{"formula": "single Cu adatom on Ru(0001) with 0.25 ML Pt substituted into the top layer", "xc": "r2SCAN+rVV10", "remark": "the program warned about an electronic state; the added element's arrangement is assumed", "shortest distance to an Ru atom at the transition state of the lowest-barrier hop [Å]": 2.41, "hTS of the easiest hop (zero at the clean surface's outermost atom) [Å]": 1.91, "q_Bader(TS), lowest-barrier hop [e]": 0.18, "adatom spin moment magnitude (Hirshfeld) at the lowest-barrier hopping saddle point [μB]": 0.00}